First-principles data

Within r²SCAN, an O atom (bonded to 2 In and 2 Zn; 3.39 Å from the defect) at an O vacancy holding one H (charge -1; as H on metal; the missing O was bonded to 1 In, 2 Ga and 1 Zn; nearest metals Zn at 1.6 Å, In at 2.0 Å, Ga at 2.3 Å, In at 3.2 Å and Ga at 3.4 Å) in amorphous InGaZnO4 of low density (5.24 g/cm³) (remark: such values missed their lab check; a learned potential made the glass; it may ionize in a larger cell; metals trap two of the electrons, and in HSE06 such forms are almost never as stable as charge +1) is found to have a C_Q(¹⁷O) of 3.84 MHz and an electric-field-gradient (EFG) asymmetry η of 0.62.